Computed values

1. RbBa2AsO [Pnma], (121) slab: r²SCAN+rVV10 (remark: about 0.7 eV more on a face of like energy) ionization potential (semilocal DFT) 1.82 eV, χ (semilocal DFT) 0.80 eV
2. PrHSe [P63/mmc]: DFT (r2SCAN) volume per atom 19.1 Å3/atom
3. Zn8Ga4TaSb3N16 [P1], (1-10) slab: DFT (r2SCAN) (remark: may be polar) surface energy per unit area 1.48 J/m^2
4. BaSr2Nb6F20 [Cc]: DFT (r2SCAN) electronic part of the relative permittivity at the r²SCAN level 2.75
5. AlRhF6 [R-3], (02-21) surface: DFT (r2SCAN) surface energy per unit area 1.23 J/m^2
6. GeAs [C2/m], (20-1) surface: RPBE E_ads of COOH (RPBE) 1.41 eV, E_ads of HCOO (RPBE) 0.89 eV, E_ads(COOH) − E_ads(HCOO) (RPBE) 0.52 eV
7. InRe3N6 [P-62m]: hybrid DFT (HSE06) computed band gap 0.33 eV
8. anatase-type ZrO2: diffusion Monte Carlo on cohesion (with LDA's fixed nodes, against r²SCAN) diffusion Monte Carlo correction to the cohesive energy 0.15 eV atom⁻¹